DFT results

Task: estimate the r²SCAN result for AgCu₄Tb (F4̄3m).
Answer: average volume per atom 14.8 A^3/atom